{"compound": "RbInBr2", "space_group": "P4/mmm", "method": "r2SCAN+rVV10", "volume [Å³ per atom]": 37}
{"compound": "tetragonal Sc5Rh4Al intermetallic", "space_group": "No. 123", "method": "DFT (r2SCAN)", "volume [Å³ per atom]": 17}
{"compound": "orthorhombic CaYPdAu intermetallic", "space_group": "No. 38", "method": "DFT (r2SCAN)", "volume [Å³ per atom]": 24}
{"compound": "orthorhombic Mg2HfIr3 intermetallic", "space_group": "No. 65", "method": "DFT (r2SCAN)", "volume [Å³ per atom]": 16}